First-principles data

According to v2-sregTM, MgAuSb in F-43m has an electronic DOS in a window of about ±0.2 eV centered on the Fermi energy of 0.169 states/eV per atom and a mean Fermi speed of 6.563 10⁵ m/s.